DFT results

orthorhombic N2TiZn (No. 33) / r2SCAN with independent particles and HSE06's gap, at 589 nm / birefringence Δn at 589 nm for a photon energy below the direct gap: 0.071 / refractive index n at 589 nm (below the direct band gap): 2.69
rhombohedral F3MoNa3O3 (No. 146) / r2SCAN with independent particles and HSE06's gap, at 589 nm / birefringence Δn at 589 nm for a photon energy below the direct gap: 0.203 / refractive index n at 589 nm (below the direct band gap): 1.72
delafossite CuLaO2 (No. 166) / r2SCAN with independent particles and HSE06's gap, at 589 nm / birefringence Δn at 589 nm for a photon energy below the direct gap: 0.154 / refractive index n at 589 nm (below the direct band gap): 2.12
tetragonal Ba2O5Se (No. 107) / r2SCAN with independent particles and HSE06's gap, at 589 nm / birefringence Δn at 589 nm for a photon energy below the direct gap: 0.062 / refractive index n at 589 nm (below the direct band gap): 1.82
Ca3Al3N5 (P-1) / r2SCAN+rVV10 with independent particles and HSE06's gap, at 589 nm / birefringence Δn at 589 nm for a photon energy below the direct gap: 0.041 / refractive index n at 589 nm (below the direct band gap): 2.20
Ba2In2O5 (Ima2) / r2SCAN with independent particles and HSE06's gap, at 589 nm / birefringence Δn at 589 nm for a photon energy below the direct gap: 0.094 / refractive index n at 589 nm (below the direct band gap): 2.06
rutile O2Ti (No. 136) / r2SCAN with independent particles and HSE06's gap, at 589 nm / birefringence Δn at 589 nm for a photon energy below the direct gap: 0.211 / refractive index n at 589 nm (below the direct band gap): 2.56
CaAl2Si2-type As2BaMg2 / r2SCAN with independent particles and HSE06's gap, at 589 nm / birefringence Δn at 589 nm for a photon energy below the direct gap: 0.095 / refractive index n at 589 nm (below the direct band gap): 3.41
hexagonal CsH3Mn (No. 194) / r2SCAN with independent particles and HSE06's gap, at 589 nm / birefringence Δn at 589 nm for a photon energy below the direct gap: 0.278 / refractive index n at 589 nm (below the direct band gap): 2.02
NaYGeO4 (Pnma) / r2SCAN with independent particles and HSE06's gap, at 589 nm / birefringence Δn at 589 nm for a photon energy below the direct gap: 0.029 / refractive index n at 589 nm (below the direct band gap): 1.74
orthorhombic CaMnNaO4 (No. 63) / r2SCAN+U with independent particles and r2SCAN+U's gap, at 589 nm / birefringence Δn at 589 nm for a photon energy below the direct gap: 0.170 / refractive index n at 589 nm (below the direct band gap): 2.24
trigonal Al4Ga2O9 (No. 165) / r2SCAN with independent particles and HSE06's gap, at 589 nm / birefringence Δn at 589 nm for a photon energy below the direct gap: 0.018 / refractive index n at 589 nm (below the direct band gap): 1.79
murdochite-type MnNi6O8 / r2SCAN+U with independent particles and r2SCAN+U's gap, at 589 nm / birefringence Δn at 589 nm for a photon energy below the direct gap: 0.017 / refractive index n at 589 nm (below the direct band gap): 2.51
dolomite-type B2BaO6Ti / r2SCAN with independent particles and HSE06's gap, at 589 nm / birefringence Δn at 589 nm for a photon energy below the direct gap: 0.124 / refractive index n at 589 nm (below the direct band gap): 1.92
orthorhombic ordered Sn0.5Ge0.5O2 (No. 65) / r2SCAN with independent particles and HSE06's gap, at 589 nm / birefringence Δn at 589 nm for a photon energy below the direct gap: 0.073 / refractive index n at 589 nm (below the direct band gap): 1.98
monoclinic AgO8ScW2 (No. 12) / r2SCAN with independent particles and HSE06's gap, at 589 nm / birefringence Δn at 589 nm for a photon energy below the direct gap: 0.062 / refractive index n at 589 nm (below the direct band gap): 2.28
tetragonal O6Sc2W (No. 136) / r2SCAN with independent particles and HSE06's gap, at 589 nm / birefringence Δn at 589 nm for a photon energy below the direct gap: 0.088 / refractive index n at 589 nm (below the direct band gap): 2.27
Y2MoO6 (C2/c) / r2SCAN with independent particles and HSE06's gap, at 589 nm / birefringence Δn at 589 nm for a photon energy below the direct gap: 0.107 / refractive index n at 589 nm (below the direct band gap): 2.16
Ca2HgCdS4 (I-42m) / r2SCAN+rVV10 with independent particles and HSE06's gap, at 589 nm / birefringence Δn at 589 nm for a photon energy below the direct gap: 0.064 / refractive index n at 589 nm (below the direct band gap): 2.33
orthorhombic MgO3V (No. 63) / r2SCAN+U with independent particles and r2SCAN+U's gap, at 589 nm / birefringence Δn at 589 nm for a photon energy below the direct gap: 0.277 / refractive index n at 589 nm (below the direct band gap): 1.98
monoclinic Bi6O16P2Ti (No. 5) / r2SCAN with independent particles and HSE06's gap, at 589 nm / birefringence Δn at 589 nm for a photon energy below the direct gap: 0.063 / refractive index n at 589 nm (below the direct band gap): 2.18
monoclinic CdMg2Te3 (No. 9) / r2SCAN with independent particles and G0W0's gap, at 589 nm / birefringence Δn at 589 nm for a photon energy below the direct gap: 0.009 / refractive index n at 589 nm (below the direct band gap): 2.43
tetragonal ordered Mg0.2Cd0.8Se (No. 82) / r2SCAN with independent particles and G0W0's gap, at 589 nm / birefringence Δn at 589 nm for a photon energy below the direct gap: 0.002 / refractive index n at 589 nm (below the direct band gap): 2.54
rhombohedral CaO3Sn (No. 148) / r2SCAN with independent particles and HSE06's gap, at 589 nm / birefringence Δn at 589 nm for a photon energy below the direct gap: 0.040 / refractive index n at 589 nm (below the direct band gap): 1.87
VO (Pmmn) / r2SCAN+U with independent particles and r2SCAN+U's gap, at 589 nm / birefringence Δn at 589 nm for a photon energy below the direct gap: 0.148 / refractive index n at 589 nm (below the direct band gap): 2.56
Ga8O5(BO4)(BO3)3 (Cm) / r2SCAN with independent particles and HSE06's gap, at 589 nm / birefringence Δn at 589 nm for a photon energy below the direct gap: 0.043 / refractive index n at 589 nm (below the direct band gap): 1.70
cubic F6GaK3 (No. 225) / r2SCAN with independent particles and HSE06's gap, at 589 nm / birefringence Δn at 589 nm for a photon energy below the direct gap: 0.000 / refractive index n at 589 nm (below the direct band gap): 1.40
CuPN2 (I-42d) / r2SCAN with independent particles and HSE06's gap, at 589 nm / birefringence Δn at 589 nm for a photon energy below the direct gap: 0.024 / refractive index n at 589 nm (below the direct band gap): 2.36
monoclinic Ge2KO6Sc (No. 15) / r2SCAN with independent particles and HSE06's gap, at 589 nm / birefringence Δn at 589 nm for a photon energy below the direct gap: 0.052 / refractive index n at 589 nm (below the direct band gap): 1.78
tetragonal GaO6Sr2Ta (No. 87) / r2SCAN with independent particles and HSE06's gap, at 589 nm / birefringence Δn at 589 nm for a photon energy below the direct gap: 0.007 / refractive index n at 589 nm (below the direct band gap): 2.03
rhombohedral GeMg2O4 (No. 148) / r2SCAN with independent particles and HSE06's gap, at 589 nm / birefringence Δn at 589 nm for a photon energy below the direct gap: 0.014 / refractive index n at 589 nm (below the direct band gap): 1.62
hexagonal AlCOY (No. 186) / r2SCAN with independent particles and HSE06's gap, at 589 nm / birefringence Δn at 589 nm for a photon energy below the direct gap: 0.287 / refractive index n at 589 nm (below the direct band gap): 2.68